Computed values

Calculations on an O atom (bonded to 1 In and 3 Ga; 2.97 Å from the defect) at an O vacancy holding one H (charge -1; as H on metal; the missing O was bonded to 3 Ga; nearest metals Ga at 1.8 Å, Ga at 1.8 Å, Ga at 2.6 Å, Ga at 3.4 Å and Ga at 3.5 Å) in amorphous In-Ga oxide (In:Ga = 1:5) with HSE06 on r2SCAN geometries (remark: such values missed their lab check; a learned potential made the glass; metals trap two of the electrons, and in HSE06 such forms are almost never as stable as charge +1; includes a lasting rearrangement of the glass) yield a quadrupole coupling C_Q of ¹⁷O of 3.41 MHz.
With HSE06 on r2SCAN geometries, we obtain for an O atom (bonded to 2 Ga and 1 Zn; 3.24 Å from the defect) at an O vacancy holding one H (charge +1; as H on metal; the missing O was bonded to 3 Ga; nearest metals Ga at 1.7 Å, Ga at 2.7 Å, Ga at 2.8 Å, Ga at 3.1 Å and Ga at 3.4 Å) in non-crystalline Ga-Zn oxide of metal composition Ga:Zn = 5:1 (remark: such values missed their lab check; a learned potential made the glass) a quadrupole coupling C_Q of ¹⁷O of 4.84 MHz.
With HSE06 on r2SCAN geometries, we obtain for an O atom (bonded to 3 Ga at 1.84 to 1.98 Å) in amorphous Ga-Zn oxide (Ga:Zn = 1:1) (defect-free, quenched sample 4) (remark: such values missed their lab check; a learned potential made the glass) a quadrupole coupling C_Q of ¹⁷O of 5.29 MHz.
With LAK on r2SCAN geometries, we obtain for an O atom (bonded to 2 Ga and 1 Zn; 2.75 Å from the defect) at interstitial H (charge -1; as H on metal; nearest metals In at 1.7 Å, Ga at 2.6 Å, In at 2.7 Å, Ga at 2.8 Å and Zn at 2.8 Å) in amorphous In-Ga-Zn oxide (In:Ga:Zn = 1:4:1) (remark: such values missed their lab check; a learned potential made the glass; usually not the lowest form at this charge) a quadrupole coupling C_Q of ¹⁷O of 5.05 MHz.
With DFT-r2SCAN, we obtain for an O atom (bonded to 1 In, 1 Ga and 2 Zn; 3.42 Å from the defect) at an O vacancy with one H 3.9 Å away (charge -1; as H on metal; the missing O was bonded to 1 In, 2 Ga and 1 Zn; the metals nearest to the vacant site are Ga at 1.8 Å, In at 2.0 Å, In at 2.2 Å, Zn at 2.5 Å and In at 3.2 Å) in a-In–Ga–Zn–O with cation ratio In:Ga:Zn = 1:2:1 (remark: such values missed their lab check; a learned potential made the glass; the structure isn't a minimum in HSE06; metals trap two of the electrons, and in HSE06 such forms are almost never as stable as charge +1) a quadrupole coupling C_Q of ¹⁷O of 1.32 MHz and a field-gradient asymmetry η of 0.61.
Calculations on an O atom (bonded to 2 In and 1 Ga; 3.78 Å from the defect) at an O vacancy (charge +2; the missing O was bonded to 2 In and 1 Ga; nearest metals In at 2.2 Å, In at 2.3 Å, Ga at 2.8 Å, Ga at 3.3 Å and Ga at 3.5 Å) in non-crystalline In-Ga oxide of metal composition In:Ga = 1:2 with HSE06 on r2SCAN geometries (remark: such values missed their lab check; a learned potential made the glass; includes a lasting rearrangement of the glass) yield a quadrupole coupling C_Q of ¹⁷O of 5.45 MHz.
Calculations on an O atom (neighbours Ga at 1.84 Å (which has 4 O), In at 2.02 Å (4 O), In at 2.08 Å (5 O); 2.44 Å from the defect) at an O vacancy holding one H (charge +1; as H on metal; the missing O was bonded to 3 In and 1 Ga; nearest metals In at 2.3 Å, In at 2.4 Å, Ga at 2.4 Å, In at 2.5 Å and Ga at 2.8 Å) in a-In–Ga–Zn–O with cation ratio In:Ga:Zn = 2:3:1 with DFT-r2SCAN (remark: such values missed their lab check; a learned potential made the glass) yield a quadrupole coupling C_Q of ¹⁷O of 5.03 MHz and a field-gradient asymmetry η of 0.25.
With DFT-r2SCAN, we obtain for an O atom (bonded to 1 Ga and 2 Zn; 2.68 Å from the defect) at interstitial H (charge -1; as a hydroxyl; nearest metals Zn at 2.2 Å, Zn at 2.5 Å, Ga at 2.5 Å, Ga at 2.7 Å and Ga at 2.7 Å) in non-crystalline Ga-Zn oxide of metal composition Ga:Zn = 2:1 (remark: such values missed their lab check; a learned potential made the glass; the structure isn't a minimum in HSE06; metals trap two of the electrons; includes a lasting rearrangement of the glass) a quadrupole coupling C_Q of ¹⁷O of 4.62 MHz and a field-gradient asymmetry η of 0.51.
With DFT-r2SCAN, we obtain for an O atom (bonded to 2 In and 2 Zn; 3.44 Å from the defect) at an O vacancy holding two H (charge +2; as one H on metal and a hydroxyl; the missing O was bonded to 4 In; nearest metals In at 1.9 Å, In at 2.0 Å, In at 2.4 Å, In at 2.6 Å and In at 3.3 Å) in non-crystalline In-Zn oxide of metal composition In:Zn = 2:1 (remark: such values missed their lab check; a learned potential made the glass; includes a lasting rearrangement of the glass) a quadrupole coupling C_Q of ¹⁷O of 1.78 MHz and a field-gradient asymmetry η of 0.36.
With HSE06 on r2SCAN geometries, we obtain for an O atom (bonded to 3 Zn; 3.16 Å from the defect) at interstitial H (charge -1; as a hydroxyl; nearest metals Ga at 2.4 Å, Zn at 2.6 Å, Zn at 2.7 Å, Zn at 2.8 Å and Zn at 2.8 Å) in non-crystalline Ga-Zn oxide of metal composition Ga:Zn = 1:5 (remark: such values missed their lab check; a learned potential made the glass; metals trap two of the electrons, and in HSE06 such forms are almost never as stable as charge +1; includes a lasting rearrangement of the glass) a quadrupole coupling C_Q of ¹⁷O of 4.13 MHz.